Simulation summary

crystal & space group & case & theory & remark & substitution energy [eV] \\
\hline
WO3 & Cmcm & Mo substituting for W, 1 in 8 & PBE & doubtful: the cells may differ in a second way, such as a distortion that only some of them made, so their differences needn't come from the stated change & 0.90 \\
ordered In$_{0.25}$Ga$_{0.75}$N & No. 156 & substitutional lead impurity at the gallium site (site 1 of 3), 1 in 12 & r²SCAN & doubtful: it includes the strain energy of another functional's geometry & 3.90 \\
ordered Hf$_{0.5}$Ti$_{0.5}$S$_{2}$ & No. 7 & substitutional chlorine impurity at the sulfur site (site 4 of 4), 1 in 16 & r²SCAN & - & -0.56 \\
half-Heusler YPtBi & - & substitutional silicon impurity at the bismuth site, 1 in 8 & PBEsol & doubtful: it includes the strain energy of another functional's geometry & 0.43 \\